DFT results

At the r²SCAN+rVV10 level, the etch step (*NH)3SiF + HF(g) + NH3(g) → (*NH)2SiF2 + *NH2 + NH3(g) (HF breaking the Si-N back bond, with NH3 as the proton's relay; NH in place of three of the site's O neighbours) on α-cristobalite SiO₂(101) with a single-silanol density of 4.9 × 10^14 cm⁻² (A = 1.63 nm² per surface cell) (remark: this method missed its lab check on barriers; a higher saddle may lie on the way; the saddle covers only a later part of the step; the saddle covers only part of the step) shows a barrier height measured from the adsorbed state of 0.93 eV, an E_TS relative to the separated reactants of -0.68 eV, a transition-state energy relative to the adsorbed products of 0.54 eV and an E_a,overall (largest rise from any state to a later one, incl. desorption) of 1.00 eV.

According to r²SCAN ΔSCF on r²SCAN+rVV10 geometries, a C atom (bonded to 3 H and N; C-N 1.50 Å) of intact adsorbed HNMe2 on partially F-terminated AlN(0001) (three F to every four top Al atoms) (1.00 nm⁻² coverage) (remark: not checked against measurements; the slab has an unscreened polarization field; a bond of the surface opens) has a ΔE_B(C 1s) vs. C bonded to 3 H and N in gas-phase HNMe2 of -0.36 eV, an initial-state part of the C 1s shift (relative to C bonded to 3 H and N in gaseous HNMe2) of 0.86 eV and a final-state (screening) part of the C 1s shift (relative to C bonded to 3 H and N in gaseous HNMe2) of -1.22 eV.

At the HSE06 level, rhodium substituting for gallium in GaP (overall spin moment 1 μB when the defect charge is +1, 0 μB when it is 0) (remark: the spin is unsure; a lower electronic state was found; the carrier changes its orbital on the way; from an extrapolated curve; such barriers missed their lab check, and real ones can be far lower) shows a classical hole-capture energy barrier from the crossing of the configuration-coordinate curves, initial charge 0 of 0.06 eV.

At the r²SCAN level, AlRh in Pm3̄m, #221 (tensile loading in the [100] direction, uniaxial stress state) (remark: past the first instability in r2SCAN) shows an E_strain at tensile strain ε = 27.5% of 328.5 meV/atom, an E_strain at tensile strain ε = 30% of 380.5 meV/atom, an E_strain at tensile strain ε = 32.5% of 435.3 meV/atom, an E_strain at tensile strain ε = 35% of 493.1 meV/atom, an E_strain at tensile strain ε = 37.5% of 554.1 meV/atom and an E_strain at tensile strain ε = 40% of 617.9 meV/atom.